Computed values

According to r2SCAN+rVV10, Te4I (01-12) in R-3m (remark: perhaps lowered by a distortion) has a surface energy of 0.2 J/m2.